CdNaPSe4 (space group I-4, No. 82) was studied in MACE-MPA-0 (machine-learned potential) (remark: doubtful: it relaxed to a cell whose proportions differ from the given one's by over 8%), where its volume equals 31.5 Å³/atom.
K2ThCu2S4 (space group C2/m) (at 1.5 GPa) was studied in PET-OMat-S+D3(BJ) (machine-learned potential), where its volume equals 21.5 Å³/atom.
the Ta-Al-Co compound Ta2AlCo5 (space group C222, No. 21) (+1.2% uniaxial strain along [100]) was studied in DFT-PBEsol, where its volume equals 12.3 Å³/atom.
Within PET-OMAD-S (machine-learned potential), Al6As5Sb (space group P-4m2) (at 2 GPa) is found to have a volume of 23.2 Å³/atom.